Simulation summary

alpha-Al$_{2}$O$_{3}$ in R$\bar{3}$c, nearest-neighbor $\mathrm{N_{O}}$–$\mathrm{N_{O}}$ pair, charge +1, spin 1/2, about C1 symmetry, nucleus: Al with 5 O at 1.84 to 1.99 Å and 1 N at 1.93 Å, 1.93 Å from the atom with the most spin | r2SCAN on HSE06 geometries (remark: the isotropic part lacks core polarization) | isotropic component of the aluminum-27 hyperfine interaction -15.6 MHz | axial hyperfine coupling constant b of ²⁷Al with A∥ = a + 2b 1.26 MHz